Compound	Space group	Method	Result
SrCu4Al6	P-6m2	DFT-r2SCAN	3d-projected electron count per Cu site in the occupied bands 9.7; copper 3d band centre (filled states only, Fermi level at zero) -3.95 eV; 3p-projected electron count per Al site in the occupied bands 2.4; aluminum 3p band centre (filled states only, Fermi level at zero) -3.72 eV
Ir2HfIn	I4/mmm	DFT-r2SCAN	Re(ε) at 633 nm 14; optical dielectric constant (imaginary part, 633 nm) 14
KYTi2O6	C2/c	DFT-r2SCAN	minimum Ti–O interatomic distance 1.76 angstrom; minimum Y–O interatomic distance 2.22 angstrom; minimum K–O interatomic distance 2.78 angstrom
Rh2IrSn4	C2/m	DFT-r2SCAN	minimum Rh–Sn interatomic distance 2.57 angstrom; minimum Ir–Sn interatomic distance 2.64 angstrom
Ca2Rh4Sn3Sb	P-4m2	DFT-r2SCAN	Re(ε) at 633 nm -7.6; optical dielectric constant (imaginary part, 633 nm) 11
La2RuRhP2O2	P-4m2	DFT-r2SCAN	mean net atomic charge of La from Bader analysis 2.01 e; mean net atomic charge of Ru from Bader analysis -0.07 e; mean net atomic charge of Rh from Bader analysis -0.26 e; mean net atomic charge of P from Bader analysis -0.50 e; mean net atomic charge of O from Bader analysis -1.34 e
Cs2LiSnBr5	Cmc21	r2SCAN+rVV10	minimum Li–Br interatomic distance 2.44 angstrom; minimum Sn–Br interatomic distance 2.80 angstrom; minimum Cs–Br interatomic distance 3.48 angstrom
ordered ScSb0.2As0.8	I4/m	DFT-r2SCAN	cell volume per atom 21.5 Å3/atom